r2SCAN+rVV10 run on bilayer of GaSe-type In2SeTe (Se-In-In-Te from the bottom) in AbbA CbbC stacking, sites lettered from the bottom, anions in capitals (remark: not checked against measurements) finished: ΔE relative to AbbA BaaB stacking = -1.03 meV per unit cell, electrostatic potential of the top vacuum region relative to the bottom one = 503.3 mV, net number of electrons transferred per unit area from the lower layer to the upper layer = 2.20 ×10¹² cm⁻²
rev-vdW-DF2 run on bilayer of GaSe-type Ga2SSe (S-Ga-Ga-Se from the bottom) in AbbA CbbC stacking, sites lettered from the bottom, anions in capitals (remark: not checked against measurements; sensitive to the choice of valence shells) finished: ΔE relative to AbbA BaaB stacking = -1.80 meV per unit cell, interlayer distance between facing atomic planes = 3.144 angstrom
r2SCAN+rVV10 run on bilayer of GaSe-type Ga2SeTe (Te-Ga-Ga-Se from the bottom) on GaSe-type Ga2SeTe (Se-Ga-Ga-Te from the bottom) with its upper layer shifted 1/6 of the cell's long diagonal from AbbA AccA stacking, sites lettered from the bottom, anions in capitals, AbbA BaaB is at 1/3 (remark: not checked against measurements) finished: ΔE relative to AbbA BaaB stacking = 48.43 meV per unit cell, interlayer distance between facing atomic planes = 3.996 angstrom